Computed values

MgSiSb2 (space group P4/mmm)
functional: MACE-MPA-0 (machine-learned potential)
remark: doubtful: it relaxed to a cell whose proportions differ from the given one's by over 8%
formation enthalpy: 0.20 eV atom⁻¹

CdSiN2 (space group R3m), in the ZnSiN2 lattice
functional: PBE+D3(BJ)
average nearest-neighbor distance: 1.760 Å
average nearest-neighbor distance at the 4-coordinate Cd site: 2.058 Å

HfAl2MgO6 (space group R32)
functional: GGA-PBEsol
V/N: 9.3 Å3/atom

SnMnCu2 (space group Cmcm)
functional: LDA
net magnetization: 0.92 μB per atom
measured: SnMnCu2 (L2_1, Fm-3m): saturation moment per atom = 1.03 μB

ordered Zn0.5Hg0.5I2 (space group P-4m2)
functional: PBE+D3(BJ)
calculated E_g^dir: 1.585 eV

Li4NH (space group I41/a), under biaxial strain of +2% in the (100) plane, other dimensions fixed
functional: MACE-MPA-0 (machine-learned potential)
energy relative to the unstrained structure: 2.690 meV per atom
mean biaxial stress (tension positive): 2.152 GPa

NiMgF4 (space group Cmmm)
functional: PET-OMat-S (machine-learned potential)
Hill-averaged shear modulus G_H: 38.90 GPa
Hill Young's modulus E_H: 103.2 GPa

SnSi2C3 (space group P3m1)
functional: GGA-PBE
hole conductivity effective mass (directional harmonic mean): 0.458 mₑ
Hill-averaged shear modulus G_H: 121.8 GPa
Hill Young's modulus E_H: 290.4 GPa
elastic stiffness coefficient c11: 346.4 GPa
elastic stiffness coefficient c12: 67.49 GPa

C15 Co2Lu
functional: LDA
net magnetization: 0.56 μB per atom

AlMnBi2O6 (space group R3)
functional: GGA-PBEsol
ρ_calc: 8.547 g cm⁻³
average nearest-neighbor distance: 2.007 Å
a-axis length: 5.457 Å
lattice parameter c: 13.47 Å
average nearest-neighbor distance at the 6-coordinate Mn site: 2.009 Å

PtCo (space group Pm-3m), under an applied pressure of 4 GPa
functional: WC
remark: doubtful: it includes the strain energy of another functional's geometry
relative enthalpy ΔH vs. the P-6m2 polymorph: 128.7 meV per atom

InMo3Te3 (space group P63/m), +1% strain applied along the [11-20] axis
functional: GGA-PBE
V/N: 26.6 Å3/atom